Task: estimate the r2SCAN+rVV10 result for Mo4S3Se4Te (Cm, #8) (under uniaxial strain of -1.6% in the [010] direction).
Answer: theoretical band gap 0.7 eV

Task: estimate the DFT-PBEsol result for Ba2ClFO (Cmme, #67).
Answer: theoretical min. direct gap 3.076 eV

Task: estimate the DFT (LDA) result for Cl6CsLiPb2 (P4/mmm, #123).
Answer: harmonic average of the effective mass of holes over crystal directions 0.168 m_0

Q: What does DFT-PBE give for AgAl (R-3m, #166) (under uniaxial strain of +1.6% in the [0001] direction)?
A: The mean lateral strain ε_lat is -0.475 %.

Task: estimate the DFT-PBEsol result for In2GaAlO6 (P-6m2) (+1.2% biaxial strain in the (0001) plane) (remark: without LO-TO splitting).
Answer: ω_max(Γ) 725 1/cm

Task: estimate the r2SCAN+rVV10 result for ordered Ga0.5Al0.5Sb (Cm, #8) (+2% biaxial strain parallel to (001)).
Answer: electronic density of states near the Fermi level (within about 0.2 eV) 0.377 states/eV per atom

Task: estimate the DFT-PBEsol result for cobalt monosilicide (Fm-3m, #225).
Answer: electronic density of states near the Fermi level (within about 0.2 eV) 0.719 states/eV per atom and total energy with respect to the P213 structure 760.6 meV/atom

Task: estimate the DFT-PBEsol result for a two-dimensional (2D) nanosheet of Bi2GeS2Te2.
Answer: length of lattice vector a 4.100 Å, ⟨d_NN⟩ 2.849 Å, thickness excluding van der Waals radii 10.44 Å, shortest Ge–neighbor distance in the first coordination shell 2.777 Å and first-shell Ge bond distance (max.) 2.777 Å